First-principles data

[r²SCAN+rVV10] amorphous Al2O3 with 7.2 OH per 100 Å² of surface, (3-aminopropyl)triethoxysilane adsorbed, 1.11 nm² surface unit cell (remark: not checked against measurements; crowded by its periodic images; one patch of a glass that a learned potential made; the slab has a lower form): molecular adsorption energy (negative if bound) = -2.31 eV
[HSE06-D3(BJ)//r²SCAN+rVV10] SiOCH, modeled as methylated amorphous SiO2 with 2.8 Si-CH3 and 1.4 OH per nm², bis(cyclopentadienyl)cobalt adsorbed on a full inhibitor layer of bis(dimethylamino)dimethylsilane (bound by SiMe2(NMe2)2 + H* → SiC4H12N* + C2H7N; 0.7 per nm²), 1.45 nm² surface unit cell (remark: not checked against measurements; one patch of a glass that a learned potential made; the slab may have a lower form): molecular adsorption energy (negative if bound) = -0.68 eV
[rev-vdW-DF2//r²SCAN+rVV10] clean ruthenium (0001) surface, H2O adsorbed on a full inhibitor layer of bis(dimethylamino)dimethylsilane (bound by SiMe2(NMe2)2 → SiC6H17N2* + ½ H2; 1.9 per nm²), 1.57 nm² surface unit cell (remark: r2SCAN+rVV10 missed its lab check on layers' densities and losses; the reference surface relaxed to a lower form): molecular adsorption energy (negative if bound) = -0.33 eV
[r²SCAN+rVV10] clean tungsten (110) surface, AlCl3 adsorbed on a full inhibitor layer of (dimethylamino)trimethylsilane (bound by SiMe3(NMe2) → SiC5H14N* + ½ H2; 2.0 per nm²), 1.48 nm² surface unit cell (remark: not checked against measurements): molecular adsorption energy (negative if bound) = -1.40 eV
[r²SCAN+rVV10] clean copper (111) surface, HfCl4 adsorbed on a full inhibitor layer of HCOOH (bound by HCOOH → CHO2* + ½ H2; 6.7 per nm²), less one molecule per cell,, 1.48 nm² surface unit cell (remark: not checked against measurements): molecular adsorption energy (negative if bound) = -2.21 eV
[optB88-vdW//r²SCAN+rVV10] O-covered TiN(111) (1 ML O in the sites the next N layer would occupy), 1/3 of the O carrying H, acetic acid adsorbed, 0.93 nm² surface unit cell (remark: not checked against measurements): molecular adsorption energy (negative if bound) = -0.97 eV
[rev-vdW-DF2//r²SCAN+rVV10] β-Si3N4(0001) with 6.0 OH and 6.0 NH per nm², carrying the product of O-H* + MoCl5 → O-MoCl4* + HCl, H2 adsorbed, 1.50 nm² surface unit cell (remark: not checked against measurements; the precursor's own reaction is doubtful; the slab has a lower form): molecular adsorption energy (negative if bound) = -0.03 eV
[r²SCAN+rVV10] clean molybdenum (110) surface, bis(acetylacetonato)dioxomolybdenum adsorbed on a full inhibitor layer of aniline (bound by aniline → C6H6N* + ½ H2; 2.6 per nm²), less one molecule per cell,, 1.54 nm² surface unit cell (remark: not checked against measurements): molecular adsorption energy (negative if bound) = -5.44 eV
[ωB97M-V//r²SCAN+rVV10] amorphous HfO2 with 6.7 OH per 100 Å² of surface, dichlorobis(cyclopentadienyl)hafnium adsorbed, 1.19 nm² surface unit cell (remark: not checked against measurements; one patch of a glass that a learned potential made): molecular adsorption energy (negative if bound) = -1.51 eV